formula & symmetry & functional & result \\
\hline
La2PdAuGe2 & No. 187 & DFT-r2SCAN & mean atomic volume 23.7 Å^3/atom \\
Cs3P7 & No. 76 & r2SCAN+rVV10 & C16 0.8 GPa \\